First-principles data

r2SCAN meta-GGA gives a thin (110)-oriented layer of Ti6C5 (≈9 Å thick, Ti → Nb substitution at the outermost Ti sites) a density of states within about 0.2 eV of the Fermi level of 0.399 states/eV per atom, a spin polarisation near the Fermi level of 11.62 % and a largest spin moment on one atom of 0.148 μB.

r2SCAN meta-GGA gives the (10-11) facet of Co6ZrSi6 in P6/mmm (film 7.3 angstroms in thickness) a density of states within about 0.2 eV of the Fermi level of 0.665 states/eV per atom.

DFT (PBEsol) gives the (1 1 0) facet of Fe2WV in P4/mmm (film 7.8 angstroms in thickness) a density of states within about 0.2 eV of the Fermi level of 1.049 states/eV per atom.

DFT (PBEsol) predicts that the (1 1 0) facet of InPtZr in F-43m (film 11.2 angstroms in thickness) has a density of states within about 0.2 eV of the Fermi level of 1.135 states/eV per atom.

DFT (PBEsol) predicts that the (11-20) facet of GaZr2C in R3m (film 6.6 angstroms in thickness) has a density of states within about 0.2 eV of the Fermi level of 0.763 states/eV per atom.

DFT (PBEsol) predicts that a thin (001)-oriented layer of Ni2Mo (≈11 Å thick, Ni → Si substitution at the outermost Ni sites) has a density of states within about 0.2 eV of the Fermi level of 0.677 states/eV per atom.

HISS gives the (0 0 1) facet of Ni2Fe in Cmcm (film 8.7 angstroms in thickness) (remark: doubtful: the cells may be in different spin or electronic states, so their differences needn't come from the stated change) a density of states within about 0.2 eV of the Fermi level of 0.205 states/eV per atom, a spin polarisation near the Fermi level of 24.72 % and a largest spin moment on one atom of 3.466 μB.

r2SCAN meta-GGA predicts that the (11-20) surface of HfZrN2 in P-6m2 (6.3 Å film) has a density of states within about 0.2 eV of the Fermi level of 0.461 states/eV per atom.

DFT-LDA predicts that the (1 0 0) facet of MnScGe in P4/nmm (film 9.5 angstroms in thickness) has a density of states within about 0.2 eV of the Fermi level of 1.012 states/eV per atom, a spin polarisation near the Fermi level of -13.34 % and a largest spin moment on one atom of 2.394 μB.

DFT-LDA gives TiNbMo4 in Cmmm a density of states within about 0.2 eV of the Fermi level of 0.587 states/eV per atom.

HISS gives the (10-10) facet of InCuSc in P-62m (film 6.3 angstroms in thickness) a density of states within about 0.2 eV of the Fermi level of 0.622 states/eV per atom.

DFT-LDA gives a 2D sheet of V3Te2 in I4/mmm (2-layer slab) a density of states within about 0.2 eV of the Fermi level of 0.744 states/eV per atom.

r2SCAN+D3(BJ) predicts that the (1 0 0) facet of Pd2Nb in I4/mmm (film 10.0 angstroms in thickness) has a density of states within about 0.2 eV of the Fermi level of 1.045 states/eV per atom.

vdW-DF2 predicts that the (0 0 1) facet of Mo3WNbTa in P21/m (film 8.5 angstroms in thickness) has a density of states within about 0.2 eV of the Fermi level of 0.972 states/eV per atom.

DFT-LDA predicts that the (100) surface of Mg2InBi in Pmmn (8.0 Å film) (remark: doubtful) has a density of states within about 0.2 eV of the Fermi level of 0.409 states/eV per atom.

DFT-LDA predicts that CaMg3 in P63/mmc has a density of states within about 0.2 eV of the Fermi level of 0.641 states/eV per atom.

HSE06 hybrid DFT predicts that the (1 0 0) facet of InCu3Se4 in I-42m (film 8.4 angstroms in thickness) has a density of states within about 0.2 eV of the Fermi level of 0.411 states/eV per atom.

BEEF-vdW gives the (1 1 0) facet of ScTe (scandium monotelluride) in P4/nmm (film 8.4 angstroms in thickness) a density of states within about 0.2 eV of the Fermi level of 0.600 states/eV per atom.

DFT (PBEsol) predicts that the (0001) facet of AlZn3Ag3 in P63/m (film 6.7 angstroms in thickness) (remark: doubtful) has a density of states within about 0.2 eV of the Fermi level of 0.347 states/eV per atom.

r2SCAN+rVV10 predicts that the (10-10) facet of Ga3Ni4Mg in R-3m (film 5.9 angstroms in thickness) has a density of states within about 0.2 eV of the Fermi level of 0.586 states/eV per atom.

r2SCAN meta-GGA gives a (001) film of Rh4Pd (about 14 Å thick ({110} on the underlying cubic axes), with Co for the outermost Rh) a density of states within about 0.2 eV of the Fermi level of 1.143 states/eV per atom, a spin polarisation near the Fermi level of 4.11 % and a largest spin moment on one atom of 2.300 μB.

vdW-DF-cx predicts that the (100) surface of Y2Ge5 in Pmmn (9.7 Å film) has a density of states within about 0.2 eV of the Fermi level of 0.466 states/eV per atom.

HSEsol gives the (11-20) surface of LaRhGe in P63/mmc (4.2 Å film) a density of states within about 0.2 eV of the Fermi level of 0.621 states/eV per atom.

DFT (PBEsol) predicts that the (1 1 0) facet of Zn2NiCo in Fm-3m (film 4.0 angstroms in thickness) has a density of states within about 0.2 eV of the Fermi level of 1.270 states/eV per atom, a spin polarisation near the Fermi level of -67.78 % and a largest spin moment on one atom of 1.027 μB.